{"formula": "chlorinated monoclinic HfO2(-111), with 9.2 Cl per nm²", "case": "reaction Hf(DME)* + 4 Cl* → Hf vacancy + HfCl4(DME)(g) (DME = 1,2-dimethoxyethane) at a top Hf atom (originally bonded to 4 O and 3 Cl), 1.31 nm² cell", "xc": "r²SCAN+rVV10", "remark": "not checked against measurements; includes the strain of a crowded layer; may include a rearrangement of the surface", "energy change on desorption of the etch product [eV]": 1.54}
{"formula": "amorphous 3:1:1 indium-gallium-zinc oxide", "case": "In atom (bonded to 6 O; 2.83 Å from the defect) at interstitial H (charge +1; as a hydroxyl; nearest metals In at 2.4 Å, In at 2.8 Å, Zn at 2.8 Å, In at 2.8 Å and In at 2.9 Å)", "xc": "r²SCAN", "remark": "not checked against measurements; a learned potential made the glass; without the cell's charged background, about 0.2 eV higher per unit of positive charge; with the core hole its sign may differ", "In 1s binding energy shift without final-state effects, relative to the In average in the defect-free film [eV]": -0.48, "In 1s BE shift (initial state only, same atom, defective minus pristine) [eV]": 0.05}
{"formula": "gas-phase dissociation Ga(allyl)Me → Ga(allyl) + CH3", "xc": "r²SCAN-D4//ωB97X-D3(BJ)", "remark": "not checked against measurements", "dissociation energy at 0 K [eV]": 1.11}
{"formula": "Ge in place of one Mo atom 1.7 Å below the Si-terminated hexagonal MoSi2(10-11) surface", "case": "Ge relaxes off the site", "xc": "rev-vdW-DF2", "remark": "this method missed its lab check on pure metals", "formation energy of substitutional Ge on the Mo site (referenced to the elemental solids) [eV]": 1.74, "E_seg (vs. equivalent site 4.6 Å deep, negative when this site is preferred) [eV]": -2.78}
{"formula": "dmpd adsorbed on Ru(10-11)", "case": "dmpd: 2,4-dimethylpentadienyl", "xc": "rev-vdW-DF2", "remark": "this method missed its lab check", "formation energy relative to CH₄(g) and H₂(g) [eV]": 3.70}
{"formula": "SiCl overlayer on Mo(110)", "case": "1.12 nm² cell", "xc": "rev-vdW-DF2", "remark": "lies above a mixture of thinner and denser layers in rev-vdW-DF2", "average formation energy per adsorbate at a coverage of 11.6 nm⁻², relative to gas-phase SiH₄, HCl and H₂ [eV]": -1.72}
{"formula": "low-density a-InGaZnO₄ (ρ = 5.53 g/cm³)", "case": "O atom (bonded to 2 In and 1 Ga; 3.69 Å from the defect) at interstitial H (charge -1; as a hydroxyl; nearest metals Zn at 2.4 Å, Zn at 2.6 Å, In at 2.8 Å, Zn at 3.2 Å and In at 3.3 Å)", "xc": "r²SCAN", "remark": "not checked against measurements; a learned potential made the glass; metals trap two of the electrons, and in HSE06 such forms are almost never as stable as charge +1; without the cell's charged background, about 0.2 eV higher per unit of positive charge; with the core hole its sign may differ", "O 1s binding energy shift without final-state effects, relative to the O average in the defect-free film [eV]": -0.47, "O 1s BE shift (initial state only, same atom, defective minus pristine) [eV]": -0.16}
{"formula": "monoclinic ZrO₂", "case": "Ag_Zr", "xc": "r²SCAN", "Q_Bader(Ag), q = +1 [e]": 1.53, "Q_Bader(Ag), q = 0 [e]": 1.40, "Q_Bader(Ag), q = -1 [e]": 1.24, "Q_Bader(Ag), q = -2 [e]": 1.04, "Q_Bader(Ag), q = -3 [e]": 0.70}
{"formula": "CH₃N* → CH₃* + N* on Ir(111)", "xc": "RPBE//rev-vdW-DF2", "remark": "not checked against measurements", "reaction energy with each species adsorbed separately [eV]": 0.41}
{"formula": "a 5-atom W cluster on Ti(0001)", "case": "lowest form found, unreacted with the surface", "xc": "RPBE", "remark": "the same calculation in r2SCAN+rVV10 missed its lab check; rests on an intact structure that is metastable against reacting with the surface; the slab's magnetism may be an artefact", "ΔE of fission into supported clusters of size 3 and 2 [eV]": 1.45}
{"formula": "Si2N2O on Si(001)", "case": "Si dangling bond (backed by three Si, a centre of the Pb family) near the interface, 0.9 Å into the Si from interface 1, Fermi level at the VBM of Si, against H2 molecules", "xc": "r²SCAN", "remark": "one site in one model; not checked against measurements", "formation energy in charge state +1, referenced to the H-passivated site [eV]": 1.00, "formation energy in charge state 0, referenced to the H-passivated site [eV]": 0.91, "formation energy in charge state -1, referenced to the H-passivated site [eV]": 1.77}
{"formula": "Ni₃Si", "sg": "Pm3̄m", "case": "carbon trapped by the nickel vacancy, C next to 5 Ni, including the vacancy's formation, C taken from CH4 with release of H2, removed Ni referred to the pure element", "xc": "r²SCAN", "remark": "not checked against measurements", "solution energy without ZPE correction [eV]": 3.94, "zero-point-corrected energy of solution ΔE_sol [eV]": 3.41}
{"formula": "gaseous LaI3", "case": "name: lanthanum triiodide", "xc": "PBE0-D3(BJ)//ωB97X-D3(BJ)", "vertical IP [eV]": 9.08}
{"formula": "hafnon (HfSiO₄)", "case": "N_O, charge +2, spin 1/2, about C1 symmetry, nucleus: O with 1 N at 1.41 Å, 1 Si at 1.77 Å and 2 Hf at 2.46 to 2.49 Å, 1.41 Å from the atom with the most spin", "xc": "HSE06", "remark": "a lower, rearranged state exists", "Fermi contact hyperfine coupling a_iso of ¹⁷O [MHz]": -15.4, "anisotropic ¹⁷O hyperfine coupling constant b (A∥ = a + 2b) [MHz]": -14.3, "oxygen-17 quadrupole coupling constant (QCC) [MHz]": -12.9, "quadrupole asymmetry parameter": 0.58, "Voronoi spin population of the atom [electrons]": 0.067, "site-projected net spin of s character (PAW sphere) [electrons]": 0.002}
{"formula": "gas-phase electron–IrOF₄ collision process yielding the IrF₄⁺ fragment ion, a neutral O atom and 2 free electrons", "xc": "B2GP-PLYP-D3(BJ)//ωB97X-D3(BJ)", "remark": "not checked against measurements; a ground state's spin is unsure", "thermochemical threshold at 0 K [eV]": 14.89}
{"formula": "diamond cubic Si", "sg": "Fd3̄m", "case": "Tcᵢ, charge +1", "xc": "r²SCAN", "remark": "such values missed their lab check; one k-point can split like atoms by about 0.3 eV; the frozen core may make Si's shifts 10 to 20% too large", "average change in silicon 2p binding energy from its perfect-crystal value for 4 atoms 2.4 Å from the defect center (initial-state approximation) [eV]": 0.79, "average change in silicon 2p binding energy from its perfect-crystal value for 6 atoms 2.7 Å from the defect center (initial-state approximation) [eV]": 0.46, "average change in silicon 2p binding energy from its perfect-crystal value for 5 atoms 4.5 Å from the defect center (initial-state approximation) [eV]": 0.30}